Relaxed structures from a DFT study of interstitial C at the Si core of the 90° Shockley partial in SiC (F-43m)

They can include metastable forms and reference structures, such as a clean host or a free molecule. Learned potentials proposed many of the starting structures, and made any amorphous part.

The defect in the dipole's cell (C289Si288), relaxed in r2SCAN:
577
Lattice="15.0888 -15.1411 0.0158 16.9147 15.1411 -0.0209 0 0 12.3218" pbc="T T T"
Si 17.474 -12.293 0.021
C 12.055 -10.412 0.014
C 17.403 -10.404 0.019
Si 13.838 -9.776 0.013
Si 19.157 -9.757 0.029
C 8.44 -7.889 0.016
C 13.821 -7.88 0.008
C 19.141 -7.88 0.019
Si 15.606 -7.254 0.008
Si 20.907 -7.258 0.022
Si 10.237 -7.24 0.015
C 20.926 -5.384 0.013
C 10.261 -5.331 0.016
Si 22.698 -4.786 0.023
Si 6.59 -4.713 0.01
Si 12.075 -4.707 0.006
C 22.75 -2.901 0.02
C 27.844 -2.912 0.003
C 12.172 -2.81 0.005
Si 8.303 -2.186 0.018
C 2.658 -0.31 -0.001
Si 6.043 0.357 0.003
C 27.271 2.159 0.003
C 5.891 2.251 0.004
Si 29.047 2.832 -0.006
Si 7.591 2.963 0.011
C 18.157 4.733 -0.006
C 23.549 4.677 0.025
C 7.585 4.806 0.003
C 12.879 4.783 0
Si 25.352 5.328 0.003
Si 9.35 5.406 0
Si 14.641 5.389 -0.003
Si 19.952 5.351 0
C 19.963 7.249 -0.002
C 9.341 7.255 0.002
C 14.639 7.264 0.001
Si 11.106 7.863 0.019
Si 16.403 7.892 -0.005
Si 21.752 7.879 0.004
C 11.08 9.723 0.045
C 16.361 9.779 -0.009
C 21.721 9.78 -0.007
Si 12.827 10.362 0.002
Si 18.125 10.41 -0.012
Si 23.546 2.754 0.06
Si 24.52 -2.321 0.166
C 25.055 -0.499 0.6
Si 8.8 0.546 1.196
C 26.588 -0.491 1.311
C 13.06 -12.933 1.545
C 16.492 -7.887 1.55
Si 12.925 -7.249 1.55
C 18.29 -5.373 1.544
C 7.527 -5.33 1.547
C 12.959 -5.349 1.545
Si 20.064 -4.756 1.55
Si 9.33 -4.662 1.537
Si 14.765 -4.729 1.54
C 20.145 -2.872 1.536
C 3.798 -2.837 1.545
C 14.876 -2.837 1.531
C 9.333 -2.74 1.522
Si 21.921 -2.273 1.55
Si 16.695 -2.205 1.527
Si 11.261 -2.126 1.524
C 22.169 -0.383 1.483
C 16.954 -0.32 1.502
C 11.7 -0.248 1.487
Si 18.769 0.308 1.485
Si 30.183 0.314 1.504
Si 13.493 0.35 1.508
C 3.285 2.215 1.544
C 13.66 2.239 1.531
C 18.966 2.197 1.519
C 8.487 2.333 1.508
Si 26.271 2.728 1.549
Si 20.798 2.801 1.527
Si 15.438 2.857 1.53
Si 10.239 2.972 1.541
C 15.502 4.744 1.536
C 20.846 4.703 1.538
C 26.244 4.666 1.539
C 10.232 4.814 1.541
Si 12.003 5.399 1.544
Si 17.28 5.369 1.535
C 22.659 7.238 1.547
C 17.288 7.258 1.536
Si 13.752 7.883 1.544
Si 19.067 7.884 1.537
C 13.713 9.757 1.545
C 19.028 9.777 1.531
Si 15.463 10.4 1.532
Si 20.806 10.41 1.534
C 15.371 12.285 1.518
Si 17.112 12.93 1.517
C 16.907 14.822 1.506
Si 14.824 -12.297 1.551
C 14.742 -10.406 1.552
C 20.049 -10.397 1.562
Si 11.13 -9.8 1.556
Si 16.511 -9.775 1.555
C 11.126 -7.882 1.557
C 21.781 -7.895 1.561
Si 18.262 -7.257 1.554
Si 23.546 -7.29 1.558
Si 7.536 -7.244 1.558
C 23.54 -5.444 1.56
Si 25.289 -4.834 1.624
Si 26.962 -2.326 1.55
Si 5.579 -2.193 1.559
C 5.313 -0.294 1.579
Si 3.493 0.324 1.557
Si 5.022 2.864 1.556
Si 22.653 5.321 1.564
Si 6.71 5.385 1.555
C 11.992 7.257 1.555
C 25.26 -2.992 1.711
C 24.385 2.106 1.652
Si 23.918 0.232 1.863
C 9.26 -0.227 2.736
C 14.32 -0.302 3.044
C 19.546 -0.338 3.048
C 29.279 -0.334 3.001
Si 16.118 0.325 3.049
Si 21.34 0.267 3.013
Si 27.402 0.267 2.957
Si 10.923 0.435 3.04
C 15.727 -12.929 3.089
Si 17.481 -12.296 3.097
C 12.052 -10.419 3.091
C 17.403 -10.41 3.095
Si 13.835 -9.78 3.089
Si 19.16 -9.777 3.099
C 8.438 -7.887 3.098
C 13.821 -7.883 3.088
C 19.136 -7.901 3.093
Si 15.606 -7.256 3.087
Si 20.898 -7.283 3.096
Si 10.227 -7.22 3.094
C 15.641 -5.365 3.081
C 20.903 -5.423 3.09
C 10.239 -5.287 3.091
Si 22.667 -4.847 3.093
Si 6.609 -4.686 3.084
Si 12.064 -4.691 3.076
Si 17.427 -4.737 3.082
C 22.673 -3.021 3.086
C 27.846 -2.899 3.097
C 6.559 -2.795 3.074
C 12.146 -2.793 3.062
C 17.53 -2.849 3.072
Si 2.864 -2.212 3.084
Si 14.013 -2.184 3.063
Si 19.322 -2.226 3.072
Si 8.442 -2.029 3.121
C 2.638 -0.319 3.08
Si 0.834 0.319 3.067
Si 6.163 0.373 3.14
C 5.904 2.247 3.095
C 16.294 2.213 3.065
C 21.66 2.154 3.091
C 27.246 2.165 3.061
C 11.058 2.313 3.08
Si 18.092 2.839 3.064
Si 29.036 2.822 3.059
Si 7.635 2.875 3.109
Si 12.821 2.893 3.075
C 18.159 4.731 3.073
C 23.546 4.677 3.126
C 7.604 4.755 3.087
C 12.866 4.766 3.081
Si 19.954 5.349 3.078
Si 25.352 5.328 3.086
Si 9.35 5.404 3.086
Si 14.632 5.379 3.077
C 19.966 7.248 3.076
C 9.339 7.256 3.086
C 14.634 7.257 3.081
Si 11.108 7.854 3.102
Si 16.399 7.887 3.077
Si 21.756 7.883 3.083
C 11.089 9.705 3.127
C 16.357 9.773 3.073
C 21.73 9.785 3.074
Si 12.825 10.363 3.091
Si 18.12 10.403 3.07
C 18.021 12.292 3.06
Si 14.464 12.919 3.05
Si 23.535 2.756 3.181
Si 24.354 -2.347 3.263
C 7.921 -0.235 3.526
C 23.843 -0.514 3.727
C 22.304 -0.504 4.399
C 26.734 -0.379 4.542
C 13.041 -12.937 4.619
Si 14.813 -12.3 4.624
C 14.737 -10.409 4.629
C 20.049 -10.397 4.64
Si 11.149 -9.775 4.632
Si 16.507 -9.777 4.63
C 11.135 -7.865 4.629
C 16.489 -7.89 4.628
C 21.783 -7.896 4.636
Si 18.26 -7.262 4.628
Si 23.548 -7.285 4.645
Si 7.54 -7.232 4.638
Si 12.93 -7.24 4.624
C 18.285 -5.381 4.623
C 23.542 -5.43 4.646
C 7.537 -5.305 4.632
C 12.96 -5.34 4.615
Si 20.058 -4.772 4.625
Si 14.765 -4.725 4.616
Si 9.341 -4.621 4.639
C 20.133 -2.897 4.616
C 3.798 -2.84 4.625
C 14.871 -2.833 4.606
Si 21.904 -2.33 4.608
Si 26.957 -2.27 4.627
Si 5.582 -2.191 4.609
Si 16.689 -2.204 4.609
Si 11.295 -2.125 4.607
C 5.277 -0.302 4.633
C 11.741 -0.27 4.55
C 16.929 -0.317 4.603
Si 3.472 0.322 4.619
Si 13.501 0.341 4.585
Si 18.739 0.313 4.593
Si 30.149 0.31 4.561
C 3.283 2.215 4.62
C 13.656 2.231 4.61
C 18.95 2.202 4.609
Si 20.777 2.816 4.615
Si 26.342 2.808 4.634
Si 5.021 2.864 4.631
Si 15.434 2.853 4.607
Si 10.218 2.962 4.625
C 15.499 4.74 4.616
C 20.84 4.715 4.623
C 26.28 4.712 4.621
C 10.23 4.809 4.62
Si 22.648 5.337 4.647
Si 6.713 5.379 4.626
Si 11.996 5.392 4.625
Si 17.278 5.365 4.614
C 11.991 7.251 4.638
C 17.287 7.255 4.616
C 22.661 7.251 4.629
Si 13.75 7.876 4.624
Si 19.066 7.88 4.616
C 13.714 9.748 4.624
C 19.027 9.774 4.611
Si 15.459 10.398 4.612
Si 20.805 10.408 4.611
C 15.364 12.286 4.597
Si 17.103 12.929 4.595
C 16.876 14.821 4.566
Si 25.298 -4.824 4.682
C 25.275 -2.973 4.736
C 9.368 -2.658 4.674
C 24.56 2.141 4.737
C 8.481 2.339 4.694
Si 24.989 0.259 4.948
Si 8.649 0.506 5.068
Si 21.513 0.258 6.041
Si 10.861 0.484 5.985
C 12.173 -2.805 6.142
C 17.533 -2.848 6.15
Si 14.018 -2.192 6.146
Si 19.333 -2.224 6.146
C 2.599 -0.316 6.14
C 14.288 -0.308 6.14
C 19.633 -0.341 6.092
C 29.361 -0.338 6.12
Si 0.804 0.318 6.135
Si 16.09 0.324 6.141
Si 27.567 0.265 6.077
C 16.281 2.212 6.15
C 21.692 2.155 6.132
Si 18.083 2.841 6.148
C 18.018 12.292 6.141
Si 14.468 12.909 6.138
C 15.715 -12.928 6.163
Si 17.468 -12.291 6.167
C 12.056 -10.411 6.172
C 17.401 -10.403 6.169
Si 13.838 -9.775 6.17
Si 19.157 -9.757 6.169
C 8.44 -7.882 6.179
C 13.821 -7.879 6.167
C 19.141 -7.881 6.168
Si 15.606 -7.254 6.166
Si 20.909 -7.263 6.173
Si 10.233 -7.227 6.169
C 15.639 -5.362 6.159
C 20.926 -5.388 6.169
C 10.255 -5.306 6.163
Si 22.697 -4.787 6.183
Si 6.594 -4.7 6.169
Si 12.076 -4.7 6.155
Si 17.428 -4.737 6.16
C 22.75 -2.902 6.181
C 27.842 -2.914 6.164
C 6.513 -2.81 6.169
Si 2.861 -2.206 6.161
Si 8.299 -2.118 6.226
Si 6.014 0.342 6.204
C 5.881 2.244 6.185
C 27.271 2.159 6.163
C 11.06 2.329 6.154
Si 23.547 2.755 6.222
Si 29.047 2.832 6.152
Si 7.593 2.94 6.206
Si 12.819 2.893 6.151
C 18.155 4.731 6.156
C 23.551 4.68 6.187
C 7.582 4.792 6.182
C 12.864 4.762 6.161
Si 25.353 5.332 6.165
Si 9.347 5.393 6.167
Si 14.629 5.377 6.158
Si 19.951 5.351 6.161
C 9.34 7.246 6.168
C 19.964 7.248 6.16
C 14.632 7.254 6.163
Si 11.104 7.857 6.182
Si 16.397 7.886 6.157
Si 21.753 7.882 6.165
C 11.079 9.719 6.207
C 16.356 9.772 6.153
C 21.724 9.782 6.156
Si 12.825 10.359 6.163
Si 18.119 10.403 6.15
Si 24.52 -2.322 6.327
C 7.774 -0.28 6.485
C 25.056 -0.499 6.761
C 26.59 -0.491 7.472
C 22.171 -0.383 7.644
C 11.565 -0.264 7.602
Si 18.764 0.308 7.648
C 13.057 -12.933 7.704
Si 14.819 -12.296 7.707
C 14.742 -10.405 7.71
C 20.031 -10.367 7.711
Si 11.132 -9.799 7.713
Si 16.51 -9.774 7.711
C 11.127 -7.879 7.711
C 16.492 -7.886 7.707
C 21.776 -7.881 7.719
Si 18.263 -7.257 7.709
Si 23.545 -7.288 7.718
Si 7.542 -7.234 7.72
Si 12.926 -7.248 7.707
C 18.29 -5.374 7.702
C 23.539 -5.442 7.721
C 7.543 -5.303 7.71
C 12.958 -5.345 7.701
Si 20.064 -4.757 7.707
Si 9.356 -4.662 7.699
Si 14.766 -4.729 7.699
C 20.146 -2.872 7.695
C 3.799 -2.834 7.713
C 14.873 -2.837 7.69
C 9.393 -2.736 7.689
Si 21.921 -2.273 7.71
Si 26.963 -2.326 7.711
Si 16.692 -2.208 7.687
Si 5.566 -2.147 7.71
Si 11.283 -2.149 7.659
C 5.141 -0.282 7.7
C 16.941 -0.321 7.667
Si 3.398 0.33 7.692
Si 13.423 0.344 7.651
Si 30.177 0.313 7.665
C 3.252 2.226 7.696
C 13.636 2.224 7.689
C 18.964 2.196 7.68
Si 26.272 2.729 7.71
Si 15.423 2.849 7.688
Si 20.798 2.802 7.688
Si 4.976 2.907 7.697
Si 10.194 2.906 7.708
C 15.493 4.735 7.697
C 20.848 4.707 7.699
C 26.246 4.667 7.699
C 10.217 4.771 7.708
Si 22.655 5.326 7.725
Si 6.696 5.405 7.71
Si 11.985 5.375 7.704
Si 17.274 5.365 7.695
C 11.985 7.24 7.717
C 22.665 7.248 7.709
C 17.287 7.255 7.697
Si 13.745 7.873 7.705
Si 19.067 7.885 7.697
C 13.709 9.75 7.706
C 19.031 9.778 7.693
Si 15.458 10.395 7.694
Si 20.809 10.419 7.693
C 15.366 12.281 7.68
Si 17.105 12.929 7.678
C 16.894 14.823 7.667
Si 25.289 -4.834 7.784
C 24.386 2.107 7.813
C 8.437 2.329 7.767
C 25.261 -2.992 7.872
Si 23.92 0.233 8.024
Si 8.084 0.53 8.109
Si 27.404 0.267 9.12
C 13.822 -7.883 9.248
Si 15.607 -7.257 9.248
C 15.641 -5.366 9.241
C 20.901 -5.415 9.25
Si 12.072 -4.698 9.24
Si 17.428 -4.74 9.242
Si 6.647 -4.643 9.249
C 22.673 -3.018 9.247
C 17.53 -2.852 9.232
C 12.15 -2.792 9.226
C 6.639 -2.665 9.243
Si 2.857 -2.201 9.244
Si 14.011 -2.19 9.225
Si 19.322 -2.228 9.232
C 2.603 -0.31 9.246
C 14.264 -0.304 9.199
C 19.546 -0.339 9.207
C 29.281 -0.333 9.166
Si 0.814 0.322 9.233
Si 16.092 0.324 9.206
Si 21.34 0.267 9.173
Si 10.88 0.364 9.202
Si 5.988 0.509 9.159
C 11.026 2.247 9.242
C 16.285 2.212 9.223
C 27.248 2.165 9.222
Si 18.089 2.839 9.223
Si 29.037 2.822 9.22
Si 12.801 2.863 9.234
C 12.85 4.741 9.243
C 18.16 4.733 9.232
Si 25.353 5.326 9.246
Si 9.345 5.408 9.241
Si 14.623 5.367 9.238
Si 19.958 5.356 9.238
C 14.628 7.247 9.242
C 9.339 7.259 9.246
C 19.975 7.262 9.237
Si 16.395 7.883 9.237
Si 21.77 7.901 9.244
C 16.355 9.77 9.234
C 21.758 9.826 9.234
Si 18.119 10.404 9.23
C 18.018 12.293 9.221
Si 14.463 12.919 9.212
C 15.715 -12.926 9.251
Si 17.464 -12.287 9.256
C 12.053 -10.419 9.251
C 17.397 -10.403 9.256
Si 13.837 -9.78 9.25
Si 19.15 -9.761 9.26
C 8.441 -7.887 9.257
C 19.132 -7.89 9.254
Si 20.893 -7.27 9.256
Si 10.235 -7.232 9.253
C 10.252 -5.306 9.251
Si 22.666 -4.843 9.253
C 27.846 -2.9 9.259
Si 8.594 -2.123 9.28
C 21.66 2.154 9.251
C 5.82 2.364 9.256
Si 23.535 2.756 9.342
Si 7.57 2.975 9.274
C 23.547 4.679 9.286
C 7.579 4.818 9.264
Si 11.108 7.853 9.261
C 11.089 9.704 9.288
Si 12.825 10.362 9.251
Si 24.354 -2.346 9.424
C 9.134 -0.287 9.38
C 23.843 -0.513 9.887
C 22.304 -0.503 10.56
C 26.735 -0.378 10.704
C 5.29 -0.259 10.744
Si 18.737 0.313 10.748
Si 30.152 0.312 10.73
C 16.883 14.824 10.743
C 13.042 -12.936 10.783
Si 14.813 -12.299 10.791
C 14.737 -10.408 10.794
C 20.034 -10.363 10.815
Si 11.151 -9.78 10.793
Si 16.508 -9.777 10.797
C 11.138 -7.872 10.792
C 16.489 -7.89 10.792
C 21.776 -7.869 10.802
Si 18.26 -7.261 10.795
Si 23.546 -7.276 10.804
Si 7.542 -7.238 10.797
Si 12.931 -7.243 10.788
C 18.286 -5.381 10.786
C 23.543 -5.424 10.806
C 7.544 -5.306 10.793
C 12.961 -5.341 10.781
Si 20.058 -4.77 10.788
Si 25.299 -4.821 10.842
Si 9.362 -4.676 10.814
Si 14.766 -4.726 10.779
C 20.133 -2.896 10.777
C 3.814 -2.822 10.777
C 9.402 -2.751 10.846
C 14.869 -2.834 10.768
Si 21.904 -2.329 10.768
Si 26.958 -2.269 10.789
Si 11.312 -2.153 10.8
Si 16.688 -2.205 10.769
Si 5.593 -2.148 10.768
C 11.688 -0.272 10.756
C 16.923 -0.318 10.753
Si 3.469 0.339 10.766
Si 13.484 0.342 10.764
C 3.263 2.227 10.785
C 13.656 2.229 10.77
C 18.949 2.202 10.767
C 8.462 2.332 10.81
Si 20.777 2.816 10.775
Si 26.343 2.807 10.795
Si 4.981 2.909 10.804
Si 15.436 2.853 10.767
Si 10.225 2.96 10.774
C 15.5 4.74 10.775
C 20.84 4.716 10.783
C 26.281 4.71 10.781
C 10.225 4.803 10.776
Si 22.648 5.337 10.807
Si 6.695 5.419 10.796
Si 11.997 5.39 10.786
Si 17.28 5.367 10.774
C 11.99 7.249 10.798
C 17.29 7.258 10.776
C 22.662 7.254 10.789
Si 13.751 7.876 10.784
Si 19.071 7.887 10.777
C 13.714 9.748 10.785
C 19.036 9.783 10.769
Si 15.46 10.4 10.772
Si 20.815 10.424 10.771
C 15.365 12.288 10.758
Si 17.105 12.932 10.757
C 25.276 -2.971 10.897
C 24.56 2.141 10.897
Si 8.694 0.517 10.974
Si 24.989 0.26 11.109
C 19.633 -0.341 12.249
Si 21.513 0.257 12.2
Si 27.568 0.266 12.24
C 15.722 -12.928 12.332
C 15.64 -5.363 12.322
Si 17.428 -4.737 12.323
C 6.508 -2.822 12.318
C 17.533 -2.847 12.31
Si 2.875 -2.203 12.322
Si 14.021 -2.192 12.315
Si 19.333 -2.224 12.307
C 7.767 -0.322 12.292
C 14.308 -0.308 12.296
C 29.361 -0.337 12.284
Si 0.832 0.321 12.308
Si 16.103 0.324 12.297
Si 10.964 0.544 12.279
C 16.287 2.214 12.308
C 21.692 2.154 12.292
C 11.101 2.383 12.31
Si 18.086 2.842 12.308
Si 12.854 2.921 12.314
C 18.029 12.3 12.298
Si 14.469 12.911 12.3
